Simulation summary

Formula	Space group	System	Functional	Remark	Transverse orbital magnetoresistance Δρ/ρ at Bλ = 100 T nm (averaged over three axes) [%]	Transverse orbital magnetoresistance Δρ/ρ at Bλ = 1000 T nm (averaged over three axes) [%]	Orbital magnetoresistance with field parallel to current (average of three axes, B times mean free path = 100 T nm) [%]	Orbital magnetoresistance with field parallel to current (average of three axes, B times mean free path = 1000 T nm) [%]
Mg2Ga5	I4/mmm	r2SCAN structure	r2SCAN + Boltzmann transport with a constant mean free path	not checked against measurements	3.4	68	1.5	23
La4B4Cl5	C2/m, No. 12	relaxed using the r2SCAN functional, b the shortest axis and a the longest	r2SCAN + SOC + Boltzmann transport with a constant mean free path	not checked against measurements	1.7	60	1.2	24
AuCu3-type Sn3Y	Pm-3m, No. 221	cell and coordinates from the r²SCAN meta-GGA	r2SCAN + SOC + Boltzmann transport with a constant mean free path	not checked against measurements	2.1	49	1.5	25
IrYGe2	Immm, No. 71	r2SCAN-relaxed structure, a < b < c	LAK + Boltzmann transport with a constant mean free path	not checked against measurements	2.3	49	0.94	19
ThCr2Si2-type Rh2BaAs2	I4/mmm, No. 139	cell and coordinates from the r²SCAN meta-GGA	r2SCAN + Boltzmann transport with a constant mean free path	not checked against measurements	0.90	31	0.36	12
Ni2TiMg3	Fd-3m, No. 227	cell and coordinates from the r²SCAN meta-GGA	PBEsol + Boltzmann transport with a constant mean free path	not checked against measurements	1.7	41	0.69	18
Al2Ta3C	P4132, No. 213	cell and coordinates from the r²SCAN meta-GGA	PBEsol + Boltzmann transport with a constant mean free path	not checked against measurements	4.8	160	1.9	25
C14 Laves phase Na2Cs	-	cell and coordinates from the r²SCAN meta-GGA	PBEsol + Boltzmann transport with a constant mean free path	not checked against measurements	3.2	75	0.99	12